Calculated properties

[PET-OMat-S (machine-learned potential)] MgCd3Zn2Se6 [Cm] (remark: without LO-TO splitting): maximum zone-center phonon frequency (no LO-TO splitting) = 274 cm⁻¹